DFT results

compound & space group & theory & calculated direct gap E$_g$^dir [eV] & calculated E$_g$^SOC [eV] & ρ$_{calc}$ [g/cm³] & formation energy with respect to competing phases [meV/atom] \\
\hline
GaAlTe3 & Cc & HSE & 1.83 & 1.24 & 4.94 & 11 \\